Simulation summary

* Ge(100)-(2×1) slab fully F-capped at the dimers, one F per dimer atom, etch step (*Ge)2(*GeF)GeF + Br(g) → (*Ge)2GeBrF + *GeF• (Br• breaking the Ge-Ge dimer bond), A = 1.28 nm² per surface cell: r2SCAN+rVV10 length of the newly formed Ge-Br bond in the product 2.31 Å